First-principles data

monoclinic Ni6Pt (space group C2/m), treated as non-magnetic by WC → computed band gap 0.00 eV
W (space group Im-3m) by DFT-PBE → elastic constant C44 142.8 GPa, Poisson's ratio (Hill average) 0.290, longitudinal speed of sound in a polycrystal 5.151 km/s, transverse speed of sound in a polycrystal 2.802 km/s, elastic Debye temperature 368.2 K [observed: C44 = 160.7 GPa (single crystal, 298 K), Poisson's ratio = 0.28 (wire), longitudinal speed of sound = 5.22 km/s (ultrasonic), transverse speed of sound = 2890 m/s, or 2.89 km/s (298 K, annealed), Debye temperature = 315 K (calorimetric, fit at T near theta/2)]